PBEsol gives PdNi2In [P4/mmm] (+2% biaxial strain in the (001) plane) a magnetic moment of 0.12 μ_B/atom. LDA (VWN) gives SrCaFePbO6 [F-43m] a calculated bandgap energy of 0.00 eV. LDA gives LaCoGe [P4/nmm] (-1.5% biaxial strain in the (001) plane) a N(E) within ~0.2 eV of E_F of 0.582 states/eV per atom, an electron spin polarization in an energy window around E_F of 35.21 % and a maximum site-projected spin moment of 0.377 μ_B. PBEsol gives Fe3CoPt2 [P2/m] a volume per atom of 12.6 A^3/atom. PET-MAD-S 1.6 (machine-learned potential) predicts that La4Pd3Rh [Cm] (Cc order) has a compression modulus of 58 GPa. r2SCAN gives Fe2In3 [P-3m1] a polycrystalline longitudinal sound velocity of 3.808 km s⁻¹, a transverse sound velocity v_t of the polycrystalline aggregate of 1.901 km s⁻¹ and a Debye temperature from elastic constants of 237.0 K. MACE-MPA-0 (machine-learned potential) gives Sc2MnNi3 [Cmmm] (-0.8% uniaxial strain along [001]) a volume per atom of 14.5 A^3/atom. HSE06 gives Ca2LiGa3Al4 [P-4m2] (on the lattice of Ca2CuGa3Al4) a compression modulus of 64 GPa. HSE06 gives CrB [Cmcm] a N(E) within ~0.2 eV of E_F of 0.414 states/eV per atom and a mean magnitude of the group velocity on the Fermi surface of 4.893 10⁵ m/s. HSE06 predicts that R-Nb2O5 [C2/m] (-1.5% biaxial strain in the (100) plane) has a conduction-band effective mass of 0.58 m0. Experimentally, unstrained Nb2O5 (phase not stated) has an electron mass of 3 m_e (density-of-states). WC gives Mo2WN [P63/mmc] a calculated bandgap energy of 0.00 eV. r2SCAN predicts that Hf3Ru4Zn [R-3m] has a lowest ω_opt(Γ) (< 0 if imaginary) of 96.79 cm⁻¹. PBEsol gives FeNiPt2 [P-1] (remark: without LO-TO splitting) a highest-frequency Γ mode without LO–TO splitting of 241 cm⁻¹. HSE06 predicts that ZrTi2Pt3Si3 [P3m1] (-1% biaxial strain in the (0001) plane) has a calculated bandgap energy of 1.77 eV. PBEsol predicts that Fe2Co4AlGe [P4/nmm] has a N(E) within ~0.4 eV of E_F of 0.841 states/eV per atom, an electron spin polarization in an energy window around E_F of -53.38 % and a maximum site-projected spin moment of 2.784 μ_B. HISS gives L21 GdAg2In (+2.25% shear strain between [110] and [001]) a N(E) within ~0.2 eV of E_F of 0.259 states/eV per atom, an electron spin polarization in an energy window around E_F of -13.52 % and a maximum site-projected spin moment of 7.114 μ_B.